BaBiSb (space group P2₁/m, monoclinic)
functional: r2SCAN+rVV10
bulk elastic modulus: 32 GPa